elementary step CHCHCCHO* + * → CHCHCCO* + H* on Ir(111) by r2SCAN+rVV10//rev-vdW-DF2 (remark: the same calculation in rev-vdW-DF2 missed its lab check) → intrinsic activation energy of the surface step, from the adsorbed reactant 0.78 eV
rutile TiO2 with 1 In for Ti and 1 interstitial H in 8 formula units, lowest arrangement found, stress-free, space group P1, the ideal rutile cell's axes a ≤ b, single domain at 0 K and fixed strain by LDA (remark: the same calculation in r2SCAN+rVV10 missed its lab check; undoped rutile TiO2 comes out much too soft) → a-axis large-signal dielectric constant κ for a ±1 MV/cm field swing 80.2, change in a-axis polarization from 0 to 1 MV/cm for the field polarity with the smaller response 6.64 μC cm⁻², energy-storage density W at E = 1 MV/cm (E ∥ a, stiffer sense) 3.22 J/cm³, induced polarization along the a axis at 1 MV/cm for the softer field polarity 7.39 μC cm⁻², a-axis stored energy density U at 1 MV/cm for the softer polarity 3.73 J/cm³
isolated neutral Cd–Sn diatomic system, zero of energy at infinitely separated atoms, lowest electronic state obtained by scalar-relativistic ωB97M-V (remark: not checked against measurements) → E_int at R = 0.8 Å 673.4 eV, E_int at R = 0.9 Å 425.3 eV, E_int at R = 1 Å 276.8 eV, E_int at R = 1.1 Å 182.0 eV, E_int at R = 1.2 Å 117.7 eV, E_int at R = 1.3 Å 76.14 eV
I in place of one Si atom 0.4 Å below the Sc-terminated ScSi(010) surface, axes c < a < b, I relaxes off the site by rev-vdW-DF2 (remark: this method missed its lab check on pure metals; run without spin, though it may be magnetic) → E_f(I_Si) vs. HI(g) − 0.5 H2(g) and solid Si -1.59 eV, seg. energy (ref. like site at depth 5.4 Å, negative favors this site) -3.50 eV
bare Cu(111), reaction Zr(NMe2)4 → Zr(NMe2)3* + NMe2* (Zr(NMe2)4 = tetrakis(dimethylamido)zirconium) at a full inhibitor layer of acetic acid (bound by AcOH → C2H3O2* + ½ H2; 6.7 per nm²), less one molecule per cell,, 1.48 nm² cell, gas at 10 Pa by transition-state theory on r2SCAN+rVV10 (remark: not checked against measurements; a higher saddle may lie on the way; the inhibitors move aside, over an unknown barrier; the top may be a constrained point on the way into the layer; with estimated vibrations) → log10(ν / s⁻¹) of the reaction out of the adsorbed state at 250 °C 9.2, log10[k(250 °C)/s⁻¹] for the adsorbed precursor state reacting 8.7
amorphous InGaZnO4 network, reaction Ga-O + H2 → Ga-H + H-O of one molecule with one Ga-O bond, attack at Ga 4-fold coordinated by O, leaving O linked to 2 Ga and 1 Zn at 89° and 96° to the reacting bond, one 1.84 Å bond chosen for low product energy by r2SCAN+rVV10 (remark: a learned potential made the glass; other bonds change too; reducing the cations instead may be far more favourable) → change in zero-point energy on reaction (from the free molecule and the empty glass) 0.25 eV
amorphous multicomponent oxide with In, Ga and Zn cations in a mole ratio of 1:2:1, In atom (bonded to 6 O; 4.00 Å from the defect) at an O vacancy holding one H (charge -1; as H on metal; the missing O was bonded to 1 In and 2 Ga; nearest metals In at 1.6 Å, Ga at 1.7 Å, Ga at 2.0 Å, Zn at 3.4 Å and In at 3.8 Å) by LAK on r2SCAN geometries (remark: such values missed their lab check, which had only other elements; a learned potential made the glass; metals trap two of the electrons, and in HSE06 such forms are almost never as stable as charge +1; the sign means little, as η is near 1) → ¹¹⁵In C_Q 99 MHz
4H-SiC (space group P6_3mc, #186), silicon-site molybdenum (MoSi), at the k site of Si, total magnetic moment 0 μ_B for q = +2 and 1 μ_B for q = +1 by DD-r2SCAN → (2+/1+) double donor level above the valence band 0.64 eV, (2+/1+) double donor level below the conduction band 2.86 eV
aqueous C8H5O4⁻, singlet, protonated at carboxyl O; ligand, in any protonation state: phthalate by ωB97M-V/SMD//B3LYP-D4 with no outer waters → most negative donor atom charge (IAO) -0.76 e, highest IAO charge on any H atom 0.432 e
homolytic cleavage of the Sn–I bond in gaseous SnI by PBE0-D3(BJ)//ωB97X-D3(BJ) (remark: not checked against measurements; an atom's spin-orbit lowering may be too small) → bond dissociation energy at 0 K 2.83 eV
hydroxylated (101) face of α-cristobalite SiO2 with 4.9 OH nm⁻² present as single silanols, band of the Si-O stretch of OH bonded to Hf and Si (mixed with the motion of the slab's own bonds; one mode per cell) at the reacting site after the step O-HfCl3* + N2H4 → O-HfCl2(NHNH2)* + HCl (earlier: HfCl4 binds at O-H and loses Cl as HCl), supercell cross-section 1.6 nm² by r2SCAN+rVV10 (remark: the product may have lower forms) → mean bond length ⟨r⟩ of the stretching bonds 1.670 Å, Cartesian IFC between the bonded atoms in the bond direction 19.5 eV/Å², participation of the named motion in the band 64 %
the reaction W(C2H5)F4* → W(C2H5)F3* + F* on W(110) by r2SCAN+rVV10//rev-vdW-DF2 (remark: this method puts whole depositions too far uphill) → ΔrE for separately adsorbed species -0.50 eV
HfZrO4 (space group Cmmm, #65), oxygen-site fluorine (FO), Wyckoff site 4g with 1 Hf and 2 Zr neighbors at an average distance of 2.10 Å by DD-RSH-CAM (remark: a lower state may be missing; this method missed its lab check on levels) → zero-phonon line for hole capture in charge state 0 5.88 eV, relaxation energy for hole capture in charge state 0 0.97 eV, average phonon energy ⟨ħω⟩ for hole trapping at a defect of charge 0 79 meV, lower bound on the Huang–Rhys factor S for hole capture in charge state 0 12.3, classical activation barrier to radiationless hole capture at a centre of charge 0 6.18 eV, PL band maximum ħω_max for radiative capture of a VBM hole in charge state 0 4.90 eV
surface dissociation step AlBrI3* + * → AlI3* + Br* on Al/Sc-terminated Al3Sc(111) by rev-vdW-DF2 (remark: a lower path, on which other bonds change too, may exist) → d(Al–Br) at the transition state for the bond being cleaved 4.14 Å, abs(ν_imag) at the TS, rigid slab 12 cm-1, net atomic Bader charges summed over the adsorbate in the transition state -0.90 e, ΔZPE‡ (forward) -0.02 eV
substitutional silicon defect (Si_C) near the SiO2-on-SiC interface (4H polytype, (1-100) plane), 0.2 Å from interface 1 in a-SiO2, coordinated by 1 O and 3 Si by r2SCAN (remark: one site in one model; the same calculation in HSE06 missed its lab check) → Et − Ev (+1/0), 4H-SiC 0.24 eV
gaseous SiCl3(dmp), name: trichloro(3-dimethylaminopropyl)silane by ωB97M-V//ωB97X-D3(BJ) → Cl 3p contribution to the orbital occupied by the extra electron at the optimized anion geometry 33 %, Si 3p contribution to the orbital occupied by the extra electron at the optimized anion geometry 28 %, Si 3s contribution to the orbital occupied by the extra electron at the optimized anion geometry 26 %, share of the attached electron's orbital in the relaxed anion not accounted for by the isolated atoms' occupied shells 4 %, rms radius of the anion orbital holding the extra electron after geometry relaxation 2.2 Å
bare Co(0001) slab, reaction EtOH → OEt* + H* (by O-H scission; EtOH = ethanol), simulation cell cross-section 0.84 nm² by r2SCAN+rVV10 → transition-state Bader charge of the reacting O atom -1.04 e, transition-state Bader charge of the reacting H atom -0.01 e
gaseous ZnH(OMe), name: hydrido(methoxo)zinc by ωB97M-V without VV10//ωB97X-D3(BJ) (remark: not checked against measurements) → mean static electronic polarizability volume α′ 6.40 Å³
polar orthorhombic (Pca21) HfO2 with V on 12.5% of the cation sites and N on 6.25% of the anion sites, stress-free, one quasi-random Hf28V4O60N4 cell by r2SCAN (remark: not checked against measurements) → a 5.322 Å, b-axis lattice constant 4.997 Å, c-axis lattice constant 5.055 Å
process e⁻ + Hf(CF3)Cl3 → HfCl3 + CF3⁻ (dissociative attachment, gas phase) by PBE0-D3(BJ)//ωB97X-D3(BJ) (remark: not checked against measurements) → 0 K thermochemical threshold energy 1.51 eV
In (space group I4/mmm, #139) by r2SCAN with spin–orbit coupling (remark: not checked against measurements) → total Fermi surface area, summed over both spins 40.7 Å⁻², Fermi velocity averaged over the Fermi surface 17.0 ×10⁵ m/s, g(EF), electronic density of states per atom at the Fermi level 0.399 states/(eV atom)
monoclinic ZrO2 (space group P2_1/c, #14), zirconium self-interstitial (Zr(i)), charge +1, spin 1/2, about C1 symmetry, nucleus: O with 4 Zr at 2.13 to 2.26 Å, 4.7 Å from the atom with the most spin by r2SCAN on HSE06 geometries (remark: in a test radical the isotropic part was over 25% off the all-electron value) → isotropic hyperfine parameter a for ¹⁷O -6.44 MHz, b(¹⁷O) in A∥ = a + 2b -2.14 MHz
ligand substitution reaction [Au(H2O)4]³⁺ + C2H3N3 → [Au(C2H3N3)(H2O)3]³⁺ + H2O in water, ligand, in any protonation state: 1,2,4-triazole by ωB97M-V/SMD//B3LYP-D4 with no outer waters (remark: this method missed its lab check; the method's mean absolute error on like measurements is 8.1 log units) → log K for binding at 25 °C 15.7, ΔG° of reaction at 25 °C -89.7 kJ/mol
OH-terminated m-HfO2(-111) (terminal OH: 2.3 nm⁻², bridging OH: 2.3 nm⁻²), Cl atom (in Cl3MoO; bonded to Mo, and to Hf of the surface; Cl-Mo 2.47 Å, Cl-surface Hf 2.70 Å; one of 2 alike) of the adsorbed product of the step O-H* + MoOCl4 → O-MoOCl3* + HCl, 0.76 nm⁻² coverage by r2SCAN+rVV10 (remark: the product may have lower forms) → Δz above the uppermost heavy atom of the adsorbate-free surface 0.5 Å